DFT results

Compound & Case & Theory & Remark & Initial-state part of the Nb 3d5/2 shift (relative to Nb bonded to 5 Cl in gaseous NbCl5) [eV] \\
\hline
α-cristobalite SiO$_{2}$(101) surface with 2.4 OSi(CH3)3 and 2.4 OH groups per nm² & Nb atom (bonded to 5 Cl, and to O of the surface) of intact adsorbed NbCl5, coverage = 0.61/nm2 & r2SCAN ΔSCF on r2SCAN+rVV10 geometries & not checked against measurements; one of several forms of this termination; less sure for a transition metal in a compound & -0.67 \\